Calculations on F on O's site next to Hf on Al's site in α-Al2O3 (R-3c) (charge +1, spin 1/2, about C1 symmetry, nucleus: Al with 5 O at 1.77 to 2.03 Å, 2.8 Å from the atom with the most spin) with HSE06 hybrid DFT yield a net spin on the atom (in its Voronoi cell) of 0.124 electrons, a net s spin on the atom (in its PAW sphere) of 0.016 electrons, a net p spin on the atom (in its PAW sphere) of 0.030 electrons and a net d spin on the atom (in its PAW sphere) of 0.015 electrons.
Calculations on gaseous AlC12H25N2 in the saturated vapor over solid Al2(C8H15N2)2(Et)4 (C8H15N2 has SMILES CCC(C)N=C1CCC[N-]1) (molecular crystal, space group P21/c, 2 formula units per primitive cell) with r2SCAN+rVV10//rev-vdW-DF2 (remark: the same calculation in rev-vdW-DF2 missed its lab check on differences between like compounds; melting and decomposition are ignored) yield a mole fraction (at the temperature where the vapor pressure is 1 Torr) of 1.
With DFT (PBEsol), we obtain for the band of the wag of NH2 bonded to Si (the lower in wavenumber of 2 such; one mode per cell) at the reacting site after the step N-H* + SiMe3(NMe2) → N-SiMe3* + HNMe2 on NH2/H-terminated Si(100)-(2×1) (one of each per dimer, all NH2 on the same side of the dimer row) (1.2 nm² cell) (remark: the product may have lower forms) a harmonic wavenumber of 562 cm-1.
Calculations on the reaction Ru(tmm)(CO)3* → Ru(CO)3* + tmm* on Al-terminated RuAl(100) precovered with 14.9 Al per nm² (1.61 nm² cell, tmm: trimethylenemethane) with optB88-vdW//rev-vdW-DF2 (remark: the same calculation in rev-vdW-DF2 missed its lab check on clean surfaces' barriers; the surface itself rearranges; an adsorbed state may be short-lived; the barrier may be far too high, as the path may not begin at the reactant's lowest pose; the layer is metastable; the path may rise further; only an estimate, as no saddle converged) yield an activation barrier from the adsorbed reactant of 0.74 eV.
Calculations on the point defect Re_Al in Al7BN8 (Cm) (an ordered alloy, on the 4b site with 4 N neighbours at a mean 1.90 Å) with HSE06 hybrid DFT yield a distance from the Re atom to its nearest neighbour, N (charge -2) of 2.05 Å, a displacement of the Re atom from the lattice site (charge -2) of 0.46 Å, a distance from the Re atom to its nearest neighbour, N (charge -3) of 2.13 Å and a displacement of the Re atom from the lattice site (charge -3) of 0.58 Å.
Calculations on a vanadium atom occupying a hafnium lattice site in m-hafnium oxide (charge -1, spin 1, about C1 symmetry, nucleus: O with 2 Hf at 2.02 to 2.08 Å and 1 V at 2.05 Å, 2.05 Å from the atom with the most spin) with r2SCAN on HSE06 geometries (remark: in a test radical the isotropic part was over 25% off the all-electron value) yield an isotropic ¹⁷O hyperfine coupling a of 0.88 MHz and an axial ¹⁷O hyperfine coupling b (A∥ = a + 2b) of -1.38 MHz.
Calculations on the reaction O-SiHMe(OEt)* + H2O → O-SiHMe(OH)* + EtOH (co-reactant's ligand exchange; following O-H* + SiHMe(OEt)2 → O-SiHMe(OEt)* + EtOH; the grafted Si is bonded to one O of the surface) on α-cristobalite SiO2(101) with a single-silanol density of 4.9 nm⁻² (1.63 nm² cell) with r2SCAN+rVV10 (remark: charges from the smooth valence density) yield a Bader charge of the reacting Si atom at the transition state of 3.00 e.
Calculations on an N atom (bonded to 1 Ge at 1.92 Å and 3 Ga at 1.96 to 2.02 Å; bonded to the added Ge; 1.5 Å into the GaN from the interface at the Ga face (0001) of GaN) at a Ga dangling bond (backed by three N) with Ge in place of the Ga (charge +1; spin moment 1 μB; 0.9 Å into the GaN from the interface at the Ga face (0001) of GaN) in a stack of Al2SiO5 layer on the (0001) surface of GaN with HSE06 ΔSCF (remark: atoms' shifts narrowly missed their lab check; one small model of the interface; the mean of any spin-split line) yield a core-level N 1s binding-energy shift (relative to the same atom without the defect) of 1.06 eV.
Calculations on the point defect Hg_Zr in m-zirconia (charge -1, spin 1/2, about C1 symmetry, nucleus: O with 2 Zr at 2.01 to 2.10 Å and 1 Hg at 2.12 Å, 2.69 Å from the atom with the most spin) with r2SCAN on HSE06 geometries (remark: this charge is never the stable one) yield a quadrupole coupling eQVzz/h of ¹⁷O of -5.31 MHz and a net spin on the atom (in its Voronoi cell) of 0.190 electrons.
With PBEsol on HSE06 geometries, we obtain for an O vacancy with added 2 F (charge 0; 0.2 Å into the amorphous Al2O3 from the interface; nearest its centre are F at 0.9 Å, Si at 1.6 Å and F at 1.7 Å) in a stack of amorphous Al2O3 film on amorphous SiO2 (remark: atoms' shifts narrowly missed their lab check; one small model of the interface) an initial-state O 1s binding-energy shift caused by the defect (one atom 3.6 Å from the defect's centre) of -0.41 eV, an initial-state O 1s binding-energy shift caused by the defect (one atom 3.7 Å from the defect's centre, the lower in value of 2 sorts there) of -0.20 eV, an initial-state O 1s binding-energy shift caused by the defect (one atom 3.7 Å from the defect's centre, the higher in value of 2 sorts there) of 0.24 eV, an initial-state Si 2p binding-energy shift caused by the defect (one atom 3.7 Å from the defect's centre) of -0.05 eV, an initial-state O 1s binding-energy shift caused by the defect (one atom 4.4 Å from the defect's centre) of -0.30 eV and an initial-state O 1s binding-energy shift caused by the defect (one atom 4.5 Å from the defect's centre) of -0.19 eV.
Calculations on gaseous Sc(vinyl)3 (name: trivinylscandium) with binary-encounter-Bethe (BEB) theory on G0W0 levels//ωB97X-D3(BJ) (remark: not checked against measurements) yield a total electron-impact ionization cross section at 70 eV of 20.2 Å², a total electron-impact ionization cross section at 100 eV of 19.4 Å², a total electron-impact ionization cross section at 200 eV of 15.2 Å², a total electron-impact ionization cross section at 500 eV of 8.80 Å² and a total electron-impact ionization cross section at 1000 eV of 5.32 Å².
With harmonic transition-state theory on r2SCAN+rVV10//rev-vdW-DF2, we obtain for the elementary step CCHC* → CHC* + C* over Rh(111) in the presence of 4.0 preadsorbed C* per nm² (1.01 nm² cell) (remark: the same calculation in rev-vdW-DF2 missed its lab check on clean surfaces' barriers; the layer rearranges into a higher form than its reference, and a lower one may exist; the slab's lower magnetic state isn't used) a log10 of the forward rate constant in s⁻¹ (200 °C) of -1.3, a log10 of the forward rate constant in s⁻¹ (300 °C) of 1.3, a log10 of the forward rate constant in s⁻¹ (400 °C) of 3.2 and a log10 of the backward rate constant in s⁻¹ (300 °C, per site at unit coverages) of 4.4.
With DD-PBE0 on HSE06 geometries, we obtain for the point defect Ni_Al in aluminum nitride (charge +1, spin 1, about C3v symmetry, nucleus: Al with 4 N at 1.88 to 1.90 Å, 3.14 Å from the atom with the most spin, mean of 6 alike) (remark: may be spin-contaminated; the sign means little, as η is near 1) a quadrupole coupling eQVzz/h of ²⁷Al of 2.47 MHz.
Calculations on gaseous SiEtF2 (name: ethyldifluorosilicon) with binary-encounter-Bethe (BEB) theory on G0W0 levels//ωB97X-D3(BJ) (remark: not checked against measurements) yield an electron energy at the peak of the ionization cross section of 85 eV.
With PBE0-D3(BJ) on r2SCAN+rVV10 geometries, we obtain for the reaction Si-O + NH3 → Si-NH2 + H-O of one molecule with one Si-O bond in Hf2Si2O5N2 in the amorphous state (at one 1.61 Å bond picked for a low product, with the attacked Si bonded to 3 O and 1 N, and the leaving O to 1 Si and 1 Hf at an angle of 97° to the bond) (remark: a learned potential made the glass) a theoretical gap of the cell at Γ (before the molecule comes) of 5.32 eV, a theoretical gap of the cell at Γ (with the molecule beside it, before it reacts) of 5.32 eV and a theoretical gap of the cell at Γ (in the product) of 5.19 eV.
With HSE06 hybrid DFT, we obtain for N on O's site near the interface of SiO2 on Si3N4 (0.3 Å into the amorphous Si3N4 from interface 2, at a site bonded to 2 Si) (remark: one site in one model) a net spin moment (charge state +1) of 0.00 μB, a length of the N atom's shortest bond, to N (charge state +1) of 1.533 Å and an intrinsic atomic orbital (IAO) charge of the N atom (charge state +1) of -0.74 e.
With r2SCAN+rVV10, we obtain for a shorted capacitor of polar (Pca21) Hf0.5Zr0.5O2 (001) between N-ended TiN(111) electrodes (8 cation planes thick, ordered alloy, rock-salt TiN strained to fit the film, abrupt single-domain model, polarization counted from cubic fluorite, with 1/2 O removed for each outermost cation at its top interface, polarized toward the top interface, at the interface that the polarization points toward) (remark: not checked against measurements; an electrode reconstructed; the film reconstructed here) an areal density of contacts from the film's Hf to the electrode's Ti of 11.4 per nm², a shortest length of contacts from the film's Hf to the electrode's Ti of 2.89 Å, a mean length of contacts from the film's Hf to the electrode's Ti of 3.34 Å, an areal density of contacts from the film's Zr to the electrode's Ti of 11.4 per nm², a shortest length of contacts from the film's Zr to the electrode's Ti of 3.00 Å and a mean length of contacts from the film's Zr to the electrode's Ti of 3.33 Å.
Calculations on the pre-reaction complex of the gas-phase ligand exchange Ti(C2H5)Cl3 + Zn(C2H5)2 → Ti(C2H5)2Cl2 + Zn(C2H5)Cl (singlet) with PW6B95-D3(BJ)//ωB97X-D3(BJ) (remark: not checked against measurements) yield an enthalpy at 298 K relative to the separated reactants of -13.2 kJ/mol.
With optB86b-vdW on r2SCAN geometries, we obtain for silicon diffusion by exchange with a vacancy in rhodium aluminide (Pm-3m) (starting from Si on Rh's site and a vacancy of Rh, whose lowest pair has Si moved to Al's site) (remark: the same calculation in r2SCAN missed its lab check; an upper bound) an activation energy of diffusion at a fixed vacancy concentration of 2.72 eV.
Calculations on the recoil ejection of Ge from the surface of Ge(100)-(2×1), with one H on each dimer atom (kick along the outward normal to the Ge atom, which has 4 Ge-Ge bonds to the surface and lies 2.72 Å below the highest atom, 1.28 nm² cell at 0 K, one trajectory after a recoil of 10.96 eV) with r2SCAN molecular dynamics yield a kinetic energy of the Ge along the normal (at 268.82 fs) of 0.37 eV.
With DFT (PBEsol), we obtain for the band of the in-plane vibration of H bonded to three Ru (mixed with the up-and-down vibration of H bonded to three Ru; the highest in wavenumber of 3 such; one mode per cell) at the reacting site after the step SiH2Cl* → SiH2* + Cl* (earlier: SiH2Cl2 dissociates at its bond to Cl) on bare Ru(0001) (1.0 nm² cell) (remark: such values missed their lab check in r2SCAN+rVV10; two H had left the Si atom beforehand, which the equation doesn't show; the product may have lower forms) a harmonic wavenumber of 947 cm-1.
With harmonic transition-state theory on RPBE//rev-vdW-DF2, we obtain for the reaction SiH2Cl2* → SiHCl2* + H* on Si-terminated IrSi(011) (axes b < a < c) precovered with 7.6 Si per nm² (1.57 nm² cell) (remark: the reactant is unbound in this method, so this means little) a log10 of the forward rate constant in s⁻¹ (200 °C) of 9.1, a log10 of the forward rate constant in s⁻¹ (300 °C) of 9.5 and a log10 of the forward rate constant in s⁻¹ (400 °C) of 9.8.
With DD-PBE0 on r2SCAN geometries, we obtain for Rh_i in amorphous AlN (charge +1, Fermi level at mid-gap, mean over cells' lowest sites) (remark: not checked against measurements; a learned potential made the glass; the glass settled further in some cells) a solution energy (against a free Rh atom) of -3.00 eV.
Calculations on the point defect As_O in zinc oxide (net spin 1 μB at charge 0 and 0 μB at charge -1) with HISS (remark: such barriers missed their lab check, and real ones can be far lower) yield a classical capture barrier from the configuration-coordinate curves (electron capture at charge 0) of 0.02 eV, a Marcus capture barrier (electron capture at charge 0) of 0.02 eV and a Marcus capture barrier (hole capture at charge -1) of 1.13 eV.